formula	space group	case	functional	remark	result
gaseous RuCl2Br	-	name: bromodichlororuthenium	ωB97M-V//ωB97X-D3(BJ)	not checked against measurements	vertical ionization energy 9.70 eV; vertical electron affinity 3.10 eV; adiabatic electron affinity 3.85 eV; anion vertical detachment energy 4.40 eV
Si	-	Si vacancy paired with an O interstitial, charge -1, spin 1/2, about C2v symmetry, nucleus: Si with 4 Si at 2.35 to 2.36 Å, 3.94 Å from the atom with the most spin, mean of 4 alike	HSE06	the isotropic part lacks core polarization	principal ²⁹Si hyperfine value (smallest in size) -13.7 MHz; principal ²⁹Si hyperfine value (middle in size) -14.2 MHz; principal ²⁹Si hyperfine value (largest in size) -20.4 MHz
reaction Ir(C2H4)2Cp(g) + 5/4 (CH3)3CNH2(g) → Ir(s) + 51/8 C2H4(g) + 5/4 HCN(g)	-	-	RPBE//rev-vdW-DF2	this method missed its lab check, putting depositions too far uphill	electronic reaction energy 3.62 eV; reaction free energy with each gas at 1 bar (200 °C) -1.10 eV; reaction free energy with each gas at 1 bar (300 °C) -1.97 eV; reaction free energy with each gas at 1 bar (400 °C) -2.84 eV
polar orthorhombic Hf₀.₅Zr₀.₅O₂ (space group 29) with cation-site Sc at 6.25% and compensating O vacancies on 1.56% of the O sublattice	-	in-plane lattice fixed to the polar phase's (111) plane at -1% biaxial strain, most stable orientation of this phase, one Hf₁₅Zr₁₅Sc₂O₆₃ special quasirandom structure	r²SCAN+rVV10	-	volume per cation site 33.14 Å³; mean in-plane stress (positive if tensile) -3.8 GPa
3C-SiC:Bi (F-43m, [Bi] = 1.5×10²¹ cm⁻³, 3.12% of C sites)	-	periodically repeated neutral dopants, lattice constants fixed at the undoped r2SCAN values, no SOC	TASK on r²SCAN geometries	not checked against measurements	shift on doping of the lowest level into which the conduction band edge splits -0.776 eV; spectral weight of the lowest level into which the conduction band edge splits 31 %; shift on doping of the second-lowest level into which the conduction band edge splits 0.127 eV; spectral weight of the second-lowest level into which the conduction band edge splits 65 %
a-HfO₂ with an OH site density of 6.7 sites/nm²	-	reaction O-H* + HfCl4 → O-HfCl3* + HCl at a full inhibitor layer of bis(dimethylamino)dimethylsilane (bound by SiMe2(NMe2)2 + H* → SiC4H12N* + C2H7N; 1.7 per nm²), less one molecule per cell,, surface cell area 1.19 nm², p = 10 Pa	transition-state theory on optB88-vdW//r²SCAN+rVV10	not checked against measurements; from a constrained structure, not a true saddle; one patch of a glass that a learned potential made; the true top may be higher; with estimated vibrations	Arrhenius activation energy of the reaction from the adsorbed state (250 °C) 0.76 eV; log10 of the rate constant of the reaction from the adsorbed state in s⁻¹ (250 °C) 5.8; log10 of the reaction probability per collision (250 °C) 0.0
amorphous indium gallium oxide with an atomic In:Ga ratio of 3:1	-	In atom (bonded to 6 O; 2.92 Å from the defect) at interstitial H (charge +1; as a hydroxyl; nearest metals In at 2.6 Å, In at 2.7 Å, In at 2.8 Å, In at 2.9 Å and In at 3.0 Å)	r2SCAN	not checked against measurements; a learned potential made the glass; includes a lasting rearrangement of the glass; without the cell's charged background, about 0.2 eV higher per unit of positive charge; with the core hole its sign may differ	initial-state In 1s binding-energy shift (relative to its element's mean in the defect-free film) 0.49 eV; initial-state In 1s binding-energy shift (relative to the same atom without the defect) 0.22 eV
TiSi2	Fddd	randomly placed interstitial H atoms, 11.9 per 100 lattice sites	PBEsol	-	density of states at the Fermi level 0.21 states/(eV atom)
Sn in place of Nb at the 180° domain wall on (11-20) in R3c LiNbO3	-	the Y wall, charge -1, defect at (0.5, 0.5, 0.5) of the non-polar parent's rhombohedral cell, one defect per 82 Å² of wall	HSE06 on r²SCAN+rVV10 geometries	not checked against measurements; uncorrected for its images' field, which can attract the wall	binding energy to the wall (positive if they attract) 0.166 eV; size of its energy difference between the two domains 0.005 eV
TiN	Fm3̄m	close-packed A-type step (square microfacet) on the N-terminated (111) surface, single-height step on vicinal (223) with 12.0 Å wide terraces, no reconstruction, PBEsol lowest-energy edge at midpoint chemical potentials, minimum coordination number 3 at N, N-deficient by 0.33 atoms per repeat unit with respect to the bulk and terraces	r²SCAN+rVV10 on rescaled PBEsol geometries	this method missed its lab check; a single point with large forces left, so relaxing it would change the energy; the unreconstructed terrace may be unstable against steps	step formation energy per period (chemical potentials midway between the pure elements' limits) -690 meV; step formation energy per length (chemical potentials midway between the pure elements' limits) -230.3 meV/Å; step formation energy per period (Ti-rich, at pure Ti's chemical potential) -1371 meV; step formation energy per period (N-rich, at pure N's chemical potential) -8 meV
Ge (Fd-3m) with N on 1.56% of the Ge sites (6.8×10²⁰ cm⁻³)	-	periodic array of neutral dopants, at the undoped r2SCAN lattice	r2SCAN	-	mean linear lattice strain if the cell were freed -0.482 %; linear lattice strain per dopant density -7.05 Å³
bare Ru(0001)	-	O atom (in CH2O; bonded to C, and to 2 Ru of the surface) of the adsorbed product of the step OMe* → H2C=O* + H* (earlier: OMe is adsorbed alone), coverage 0.99 per nm²	RPBE ΔSCF on r²SCAN+rVV10 geometries	the product may have lower forms	core-level O 1s binding energy (from the Fermi level, calibrated to one measured line) 530.70 eV
single gas-phase pair of neutral Cl and Se atoms	-	lowest state found, E(AB) − E(A) − E(B)	scalar-relativistic MP2	not checked against measurements	interaction energy (1.5 Å apart) 7.821 eV; interaction energy (1.6 Å apart) 3.326 eV; interaction energy (1.8 Å apart) -1.138 eV; interaction energy (2 Å apart) -2.523 eV
oxygen vacancy (V_O) in amorphous indium gallium zinc oxide with In:Ga:Zn = 1:1:4	-	156-atom model no. 6	HISS	a learned potential made the glass; not checked against measurements	transition level below conduction band (+2/0, between each charge's most stable site) -0.11 eV
amorphous InGaZnO4 of low density (4.75 g/cm³)	-	O atom (bonded to 3 In; 3.05 Å from the defect) at an O vacancy holding one H (charge +1; as H on metal; the missing O was bonded to 3 In; nearest metals In at 2.0 Å, In at 2.2 Å, In at 2.3 Å, Ga at 3.2 Å and Zn at 3.6 Å)	LAK on r²SCAN geometries	such values missed their lab check; a learned potential made the glass	quadrupole coupling C_Q of ¹⁷O 5.32 MHz
wurtzite Al0.67Sc0.33N with Mg on 12.5% of the cation sites and compensating vacancies on 4.17% of the N sites	-	stress-free, one quasi-random Al26Sc16Mg6N46 cell	PBEsol	the same calculation in r2SCAN+rVV10 missed its lab check	electromechanical coupling kt² 33.7 %
the reaction CH2C(O)O* → CH2* + CO2* on Cu(111)	-	-	rev-vdW-DF2	this method missed its lab check	activation barrier from the adsorbed reactant 1.08 eV
molybdenum (111) surface with adsorbed CH	-	in-plane cell area 1.2 nm²	rev-vdW-DF2	the surface itself rearranges; at best metastable in rev-vdW-DF2; lies above a mixture of thinner and denser layers in rev-vdW-DF2	mean formation energy per adsorbate (9.2 per nm², against CH4(g) and H2(g)) 0.77 eV
α-cristobalite SiO₂(101) slab terminated by 4.9 single Si–OH groups per nm² of surface	-	etch step (*O)3Si(OCH3) + HCl(g) → (*O)3SiCl + CH3OH(g) (HCl replacing OCH3), simulation cell of 1.63 nm²	RPBE//r²SCAN+rVV10	r2SCAN+rVV10 missed its lab check on barriers	activation barrier (from the adsorbed state) 1.44 eV; transition-state energy (relative to the separated reactants) 1.32 eV; reverse barrier (from the adsorbed products) 1.10 eV
amorphous Si3N4 with 4.3 NH2 and 4.3 NH per nm²	-	reaction MoOF4 → MoOF3* + F* at a full inhibitor layer of acetylacetone (enol) (bound by Hacac + NH2* → C5H7O2* + NH3; 3.4 per nm²), less one molecule per cell,, 1.16 nm² cell	optB88-vdW//r²SCAN+rVV10	not checked against measurements; an unconfirmed saddle; its edge-sharing tetrahedra may be unusually reactive; one patch of a glass that a learned potential made; other bonds change too; the slab has a lower form	transition-state energy (relative to the separated reactants) 0.67 eV; activation barrier (from the adsorbed state) 1.94 eV; shift of the transition-state energy by the inhibitor (inhibited less uninhibited surface, each at its best site) 1.10 eV
P42/nmc tetragonal Hf₀.₅Zr₀.₅O₂, Sm on 18.8% of cation sites, compensating O vacancies on 4.69% of O sites	-	zero pressure, one Hf₁₃Zr₁₃Sm₆O₆₁ SQS	r2SCAN	not checked against measurements; the tetragonal cell is distorted, and is tetragonal only on average; nearer to cubic than to tetragonal	shortest edge of the pseudocubic cell 5.165 Å; middle edge of the pseudocubic cell 5.174 Å; longest edge of the pseudocubic cell 5.190 Å
gaseous AlMe(tBu)⁺	-	cation of: (tert-butyl)(methyl)aluminium	ωB97M-V//ωB97X-D3(BJ)	-	ground-state spin multiplicity 1
adlayer of Cp on Si-terminated TiSi(210) (axes b < c < a)	-	in-plane cell area 0.97 nm²	r²SCAN+rVV10//rev-vdW-DF2	not checked against measurements; the surface itself rearranges	mean formation energy per adsorbate (2.1 per nm², against CH4(g) and H2(g)) 5.41 eV; mean formation energy per adsorbate (3.1 per nm², against CH4(g) and H2(g)) 5.66 eV; mean formation energy per adsorbate (4.1 per nm², against CH4(g) and H2(g)) 5.91 eV
CuAu-I ordered InGaAs2	P-4m2	C on As's site, In and Ga in alternate (001) planes (the real alloy is mostly random), charge -1, C2v symmetry, local vibrational mode: the highest of 3	r2SCAN	-	share of the mode's kinetic energy (on the defect's C) 0.93; share of the mode's kinetic energy (on a Ga 2.05 Å from the defect's C, the higher in share of 2 such) 0.03; share of the mode's kinetic energy (on a Ga 2.05 Å from the defect's C, the lower in share of 2 such) 0.03; angle of the motion from the c axis (for the defect's C) 90 degrees